gaseous GeMe(OH)3, name: trihydroxy(methyl)germane by ωB97X-D3(BJ) -> Ge–C interatomic distance 1.920 angstrom, r(Ge-O) (center to ligand) 1.775 angstrom, θ_min(C–Ge–O) 111 degrees, largest C–Ge–O bond angle 112 degrees, O–Ge–O interatomic angle 107 degrees
gaseous FeBr, name: iron monobromide by B2GP-PLYP-D3(BJ)//ωB97X-D3(BJ) (remark: not checked against measurements) -> vertical detachment energy of the anion 1.59 eV